Calculations on Co₃Ga₁₆Sm₄ (space group P4/mmm) with r2SCAN yield an electrons per atom (filled shells, Ga 4p) of 2.0 and a band centre from the Fermi level (filled shells, Ga 4p) of -3.34 eV.